## Nb-Mo-Ru compound Nb3MoRu2 in Cmmm
DFT (r2SCAN) results
lattice parameter a: 4.480 Å
lattice constant b: 13.48 Å
lattice parameter c: 3.187 Å
density ρ: 9.954 g/cc
mean nearest-neighbor separation: 2.736 Å

## ordered Hf0.5Ti1.5SiC3 in P3m1, +1.5% (0001) biaxial strain
DFT (r2SCAN) results
lattice parameter a: 3.335 Å
lattice parameter c: 16.01 Å
density ρ: 4.849 g/cc
mean nearest-neighbor separation: 1.982 Å
minimum first-shell coordination distance d_min of Hf: 2.103 Å
longest Hf–X distance (X = first-shell neighbor): 2.206 Å

## Al3In4As2Sb5 in R3m
DFT (r2SCAN) results
lattice parameter a: 4.425 Å
lattice parameter c: 76.12 Å
density ρ: 5.012 g/cc
mean nearest-neighbor separation: 2.668 Å

## Ag2TiSe3 (silver titanium selenide) in Imm2
DFT (r2SCAN) results
lattice parameter a: 4.181 Å
lattice constant b: 12.27 Å
lattice parameter c: 6.074 Å
density ρ: 5.336 g/cc
mean nearest-neighbor separation: 2.465 Å